{"formula": "anatase-type TiO2 containing 2 interstitial H and 1 Ti-site Pb for every 8 formula units", "case": "fully optimized lattice, most stable atomic arrangement found", "xc": "LDA", "remark": "the same calculation in r2SCAN+rVV10 missed its lab check; these methods wrongly put other TiO2 phases below rutile", "energy relative to rutile [meV per formula unit]": -97.4}
{"formula": "gas-phase reaction Si(CH3)3(OH) → Si(CH3)2(O) + CH4", "xc": "transition-state theory on CCSD(T)//PBE0-D3(BJ) with Lindemann falloff", "remark": "the same calculation in ωB97M-V missed its lab check on main-group rates", "log10(k/s⁻¹) at 300 °C and 100 Pa N2": -11.4}
{"formula": "isolated W adatom on a 1T-HfS2 monolayer", "xc": "r2SCAN+rVV10", "d_min(adatom–S) at the lowest-energy adsorption site [Å]": 2.31, "adatom height at the lowest-energy site, relative to the outermost atom of the clean surface [Å]": 0.68, "q_Bader at the most stable adsorption site [e]": 0.70, "abs(m_s) of the adatom from Hirshfeld partitioning, lowest-energy adsorption site [Bohr magnetons]": 0.00}
{"formula": "H-covered GaN(000-1)", "case": "reaction Ga(CH3)3(g) + H* → Ga(CH3)2* + CH4(g) (exchange with a surface group; the molecule's C atom bonds to the surface group's H atom, and the rest of the molecule stays on the surface) at a surface N atom, H on three top atoms in four, 1.05 nm² cell", "xc": "transition-state theory on ωB97M-V//r2SCAN+rVV10", "remark": "not checked against measurements", "decadic logarithm of the rate per available site in 1/s, from the gas phase over the barrier, at 1 Torr and 700 °C": 0.8, "decadic logarithm of the rate per available site in 1/s, from the gas phase over the barrier, at 1 Torr and 900 °C": 0.7, "decadic logarithm of the rate per available site in 1/s, from the gas phase over the barrier, at 1 Torr and 1100 °C": 0.7, "log10 k (s⁻¹) for barrier crossing from the adsorbed state, 700 °C": 5.8, "log10 k (s⁻¹) for barrier crossing from the adsorbed state, 900 °C": 7.2, "log10 k (s⁻¹) for barrier crossing from the adsorbed state, 1100 °C": 8.2}
{"formula": "Si(001)-(2×1)-H surface", "case": "reaction BCl3(g) + H* → BCl2* + HCl(g) (exchange with a surface group; the two bonds swap partners) at a surface Ge atom next to Ge, surface cell area 2.36 nm²", "xc": "r2SCAN+rVV10", "d(B–Ge) at the TS (bond formed) [Å]": 2.23, "d(Cl–H) at the TS (bond formed) [Å]": 1.56, "transition-state interatomic distance of the Ge–H bond broken in the reaction [Å]": 1.97, "transition-state interatomic distance of the B–Cl bond broken in the reaction [Å]": 2.33, "lower bound on the imaginary frequency of the transition state [1/cm]": 655}
{"formula": "wurtzite ZnO", "sg": "P63mc", "case": "Mg on Zn's site next to interstitial H, charge +1, Cs symmetry, local vibrational mode: the highest of 7 found about its light atoms, mainly a stretch of O-H", "xc": "r2SCAN", "harmonic frequency shift on replacing the defect's hydrogen with deuterium [1/cm]": -1007.1, "harmonic H/D frequency ratio with the defect's H replaced by D": 1.375, "change in harmonic vibrational frequency on ¹⁸O labelling of one ¹⁶O lying 0.97 Å from the H of the defect [1/cm]": -11.6}
{"formula": "interstitial H near the Al2O3/GaN(0001) interface", "case": "5.1 Å into GaN from interface 2, N face (000-1) of GaN against Al2O3, bonded to 1 N at charge +1 and to 3 Ga at charge -1", "xc": "r2SCAN", "remark": "one site in one model; the same calculation in HSE06 missed its lab check", "effective correlation energy U (negative for negative-U behavior), charge state 0 [eV]": -1.79}
{"formula": "freestanding HfO2 membrane with (100) faces and 6 cation layers, derived from the polar oIII polymorph (Pca2_1)", "case": "polar axis along c, under +3% biaxial strain, clean surfaces", "xc": "r2SCAN+rVV10", "remark": "not checked against measurements; it may have no barrier to the lower form; only metastable", "tensile (+) or compressive (−) surface stress along the cell's 5.17 Å axis [N/m]": -3.46, "surface stress perpendicular to the 5.17 Å cell edge (tensile positive) [N/m]": -3.93, "magnitude of the shear component of the surface stress along the 5.17 Å axis [N/m]": 3.85}
{"formula": "non-crystalline Al2O3 with 7.2 surface OH groups per square nanometer", "case": "reaction O-H* + Si2H6 → O-SiH2(SiH3)* + H2, supercell area 1.11 nm², p_gas = 10 Pa", "xc": "transition-state theory on rev-vdW-DF2//r2SCAN+rVV10", "remark": "this method missed its lab check on sticking probabilities; includes a surface proton's move; one patch of a glass that a learned potential made; the slab has a lower form; with estimated vibrations", "log10 of the rate constant from the adsorbed state in s⁻¹ at 250 °C": 2.7}
{"formula": "gas-phase reaction ZrCl2(OH)⁻ → ZrCl(OH) + Cl⁻", "xc": "ωB97M-V//ωB97X-D3(BJ)", "remark": "not checked against measurements; a ground state's spin is unsure", "dissociation energy at 0 K [eV]": 2.81}
{"formula": "the gas-phase ion-pair formation e⁻ + MoO2(NH2)2 → MoO2(NH2)⁺ + NH2⁻ + e⁻", "xc": "CCSD(T)//ωB97X-D3(BJ)", "remark": "not checked against measurements; some of this molecule's thresholds have a large triples correction", "E_th (thermochemical, 0 K) [eV]": 11.50}
{"formula": "β-Si3N4", "sg": "P63/m", "case": "C on N's site next to a vacancy of N, charge -1, spin 1/2, on the N site with 3 Si at a mean 1.73 Å and the N site with 3 Si at a mean 1.74 Å, about Cs symmetry, nucleus: N with 3 Si at 1.72 to 1.77 Å, 4.22 Å from the atom with the most spin, mean of 2 alike", "xc": "r2SCAN on HSE06 geometries", "remark": "in a test radical the isotropic part was over 25% off the all-electron value", "¹⁴N isotropic hyperfine coupling constant [MHz]": 9.52, "dipolar hyperfine coupling T of ¹⁴N (A∥ = A_iso + 2T) [MHz]": 1.23}
{"formula": "carbon-doped oxide (SiCOH) with one CH3 for every three Si (amorphous Si30C10O55H30 model)", "case": "one NO molecule", "xc": "transition-state theory on rev-vdW-DF2 on r2SCAN+rVV10 geometries", "remark": "not checked against measurements; the glass is a bond-switching model; the search can miss sites where the gas takes an electron or reacts; uncertain by an order of magnitude or more; a real film may be far more permeable; in some cells the gas only turns or shifts at the saddle, or the top is approximate, as no saddle converged, or the barrier is only a lower bound for its path", "5-cell median of log₁₀ permeability at 25 °C in the dilute limit, with permeability in mol·m/(m²·s·Pa)": -22.1, "5-cell median of log₁₀ permeability at 200 °C in the dilute limit, with permeability in mol·m/(m²·s·Pa)": -19.4, "5-cell median of log₁₀ permeability at 400 °C in the dilute limit, with permeability in mol·m/(m²·s·Pa)": -18.0}
{"formula": "indium gallium zinc oxide", "sg": "No. 160", "case": "indium-site erbium", "xc": "r2SCAN with HSE06 band edges", "remark": "a further charge may be stable", "sole stable charge state [e]": 0.00}
{"formula": "SiHCH2CHCH2* decomposition to CH2CHCH2* + SiH* on an Si-terminated PtSi(011) slab with axes labelled so that b < a < c", "xc": "rev-vdW-DF2", "remark": "not checked against measurements", "energy change of the surface reaction, each species adsorbed on its own [eV]": 0.27}
{"formula": "m-Hf0.5Zr0.5O2 (001) slab in vacuum (P21/c, 6 cation layers)", "case": "Hf and Zr ordered on alternate planes, bare slab biaxially strained by +1.5%", "xc": "HSE06 on r2SCAN+rVV10 geometries", "remark": "not checked against measurements", "surface energy per unit area (mean of both faces, relative to the equally strained crystal) [J/m2]": 1.57, "energy relative to the unstrained bulk monoclinic (P21/c) phase [meV per cation]": 471.8, "parent-crystal energy at the film's strain, referenced to the bulk monoclinic P21/c phase at zero strain [meV per cation]": 23.5, "magnitude of the vacuum-level step across the film [eV]": 0.08}